formula  symmetry  system  method  work function [eV]
(11-20) SrPdP surface  P6_3/mmc, no. 194  film thickness 10.2 Å  HSE06  3.69
SrPt2ZnGe  -  (100)-oriented film, ≈9-Å-thick layer with the outermost Pt substituted by Pd, indices in the ordered crystal's lattice basis  PBEsol  3.75
(100) LaTeSe2O surface  P4/nmm, no. 129  film thickness 4.1 Å  BEEF-vdW  3.90
PtV2Te6  -  tellurium-site chlorine (Cl_Te) (next to 1 Pt and 2 V) in a sheet, 1 of 18 replaced  HSE06  5.39
(101) MgPd5Ag4 surface  P4/mmm, no. 123  film thickness 9.3 Å  HISS  4.40
(110) Ti5TaCo4 surface  P4/mmm, no. 123  film thickness 8.3 Å  PBEsol  4.15
YbPb3  -  (111)-oriented film, thickness of about 8 Å, with substitution of the outermost Pb by Pd  HSE06  3.43
Ti2NbCo  -  (110)-oriented film, ≈8-Å-thick layer with the outermost Co substituted by Ir, indices in the ordered crystal's lattice basis  LDA  3.94
Au3Al2  Pnma  (100) surface, 11.9 Å film  HSEsol  4.45
Au3SnBi3  -  (10-11)-oriented film, ≈14-Å-thick layer with the outermost Bi substituted by Pb, indices in the ordered crystal's lattice basis  optB88-vdW  3.84
(001) LaIrIn2 surface  Cmcm, no. 63  film thickness 16.3 Å  r²SCAN-L  3.86
TiVMoCo  F-43m  (110) surface, 6.3 Å film  PBEsol  4.62